DFT results

1. MoReS4 (space group P-6m2): rev-vdW-DF2 magnetic moment 0.05 μB per atom